monoclinic Cu2GeS3, ε_[001] = +0.8%, uniaxial / PET-MAD-S 1.6 (machine-learned potential) / volume 18 Å³ per atom
GeSiC2 (P-4m2), +3% biaxial strain in the (001) plane / GFN1-xTB (tight binding) / volume 12 Å³ per atom
InGaPSb (#156) / HSE06 / volume 27 Å³ per atom
Ta2Hf5 (#139) / vdW-DF / volume 22 Å³ per atom